DFT results

With WC, we obtain for Nb (Fddd) a calculated energy band gap of 0.00 eV. In the lab, Nb (Im-3m) shows a band gap of 0 eV (a metal, no gap).
With evGW0@PBEsol, we obtain for Sc3InAl2N6 (P3m1) a calculated energy band gap of 1.63 eV.
Calculations on AlGaZnSe<sub>3</sub>Te (P1) with PBEsol yield a calculated energy band gap of 1.57 eV.
Calculations on D022 Ni<sub>3</sub>V (+3.38% shear strain between [100] and [001]) with r²SCAN+rVV10 yield a calculated energy band gap of 0.00 eV.
With HSE06, we obtain for Mg3Sc3Zn2Al (P-62m) (on the lattice of Mg3Y3Zn2Al) a calculated energy band gap of 0.00 eV.
Calculations on HfK<sub>2</sub>Cl<sub>2</sub>I<sub>4</sub> (C2/m) with LDA yield a calculated energy band gap of 2.05 eV.
Calculations on ZrHfGe<sub>2</sub>O<sub>8</sub> (Cm) (at 10 GPa) with r²SCANh+SOC yield a calculated energy band gap of 5.66 eV.
With HSE06, we obtain for Mo<sub>2</sub>W<sub>2</sub>ZrC<sub>5</sub> (P3m1) a calculated energy band gap of 0.00 eV.
With HSE06, we obtain for AgGaAl5 (P4/mmm) a calculated energy band gap of 0.00 eV.
Calculations on CoZrMg (Cmcm) (at 9 GPa) with LDA yield a calculated energy band gap of 0.00 eV.
With r²SCAN, we obtain for In<sub>2</sub>AuCu<sub>5</sub> (I4/mmm) (on the lattice of Pd5AuIn2) a calculated energy band gap of 0.00 eV.
With HSE06, we obtain for Ga<sub>3</sub>PtY<sub>2</sub> (Cm) a calculated energy band gap of 0.00 eV.
Calculations on MoSnS<sub>4</sub> (Amm2) with HSE06+D3(BJ) yield a calculated energy band gap of 0.00 eV.
Calculations on Sn<sub>3</sub>CoRe<sub>2</sub> (Cmmm) (on the lattice of Mn2CoSn3) with LDA (VWN) yield a calculated energy band gap of 0.00 eV.
Calculations on Pt<sub>3</sub>Ni<sub>2</sub>Co<sub>4</sub> (C2/m) with r²SCAN yield a calculated energy band gap of 0.00 eV.
With mTASK, we obtain for In<sub>5</sub>AgS<sub>8</sub> (P-42m) a calculated energy band gap of 2.04 eV. When In5AgS8 (Fd-3m) is measured, the band gap is 1.8 eV (Pt-loaded photocatalyst).
With r²SCAN0, we obtain for Cu2HgSnTe4 (I-42m) (+1.5% biaxial strain in the (001) plane) a calculated energy band gap of 1.19 eV.
With rMS-RPBEl, we obtain for InNi<sub>2</sub>Zn (Pmm2) (on the lattice of ZnPt2In) a calculated energy band gap of 0.00 eV.
With HSE03, we obtain for InLiTe<sub>2</sub> (P3m1) a calculated energy band gap of 0.87 eV. As measured, InLiTe2 (tetragonal, I-42d) has a band gap of 1.5 eV (direct).
With DD-r²SCANH, we obtain for ε-Bi<sub>2</sub>O<sub>3</sub> (+3% biaxial strain in the (100) plane, other dimensions held) a calculated energy band gap of 4.03 eV. As measured, unstrained Bi2O3 (cubic) has a band gap of 2.9 eV (300 K, approximate).
Calculations on Ga<sub>3</sub>InNAs<sub>3</sub> (Pm) (+3% biaxial strain in the (010) plane) with HSEsol yield a calculated energy band gap of 0.00 eV.
With HISS, we obtain for CrAu<sub>2</sub>O<sub>2</sub> (P-3m1) (-1% biaxial strain in the (0001) plane) a calculated energy band gap of 0.00 eV.
With HSE06, we obtain for HgLi<sub>2</sub>SiSe<sub>4</sub> (I-42m) a calculated energy band gap of 2.21 eV.
Calculations on AlHgSBr (Cm) (on the lattice of HgAlSeBr) with WC yield a calculated energy band gap of 1.50 eV.
With DSH, we obtain for BiSrAsO<sub>6</sub> (P312) (+2.4% biaxial strain in the (0001) plane) a calculated energy band gap of 4.26 eV.
With PBEsol+DMFT, we obtain for GaV<sub>5</sub> (Cmmm) a calculated energy band gap of 0.00 eV.
With optB88-vdW, we obtain for SnPtS2Te2 (P3m1) (-1% biaxial strain in the (0001) plane) a calculated energy band gap of 0.00 eV.
With DD-r²SCANH+SOC, we obtain for V<sub>2</sub>TiCaO<sub>8</sub> (I-4m2) a calculated energy band gap of 3.55 eV.
With HSE06, we obtain for AlGa<sub>2</sub>InAs<sub>4</sub> (Amm2) a calculated energy band gap of 1.14 eV.
Calculations on Pb3Si2Ge (Cm) with HISS yield a calculated energy band gap of 0.00 eV.
Calculations on Ir<sub>2</sub>HfB<sub>2</sub> (I4/mmm) (on the lattice of HfCo2B2) with HSE06 yield a calculated energy band gap of 0.00 eV.
With r²SCAN, we obtain for Sn<sub>2</sub>Cs<sub>2</sub>PSb (P3m1) a calculated energy band gap of 0.51 eV.